DFT results

1. Si dangling bond (backed by two O and one Si) with added H near the interface of SiO2 on Si(111), at a depth of 1.4 Å in amorphous SiO₂ from interface 1: HISS (remark: one site in one model; shallow levels aren't counted; a lower structure may be missing) equilibrium charge state for any Fermi level position in the Si gap 0.00 e